Calculated properties

Ti vacancy in a stack of amorphous HfO2 between TiN(001) electrodes with 5.2 more O per nm², in the electrode's outer plane at interface 1, at a site bonded to 5 N + 1 O, 8.6×10¹³ per cm²
functional: LAK
remark: one site in one model; includes another atom's leaving its site; not checked against measurements
formation energy at the electrode's Fermi level (against hcp Ti): 3.65 eV